r2SCAN with half a core hole predicts that an O atom (neighbours Ga at 1.83 Å (which has 4 O), In at 2.09 Å (5 O), In at 2.19 Å (5 O)) in InGaZnO4 (amorphous, low density, 5.24 g/cm³) (defect-free, quenched sample 4, 1 eV broadening, energy scale calibrated to ZnO's measured peak) (remark: such values missed their lab check; a learned potential made the glass) has an onset energy of the oxygen K-edge NEXAFS spectrum at the 0.25 Mb level of 531.57 eV, an O K-edge XAS centroid (528–548 eV) of 538.77 eV, a 1st peak energy in O K-XANES (of 5 peaks) of 533.2 eV, an absorption peak position E_peak at the O K edge (peak 2 of 5) of 536.6 eV, an energy of the 3rd of 5 peaks in the O K-edge XAS spectrum of 539.4 eV and an energy of the 4th of 5 peaks in the oxygen K-edge X-ray absorption spectrum of 543.2 eV.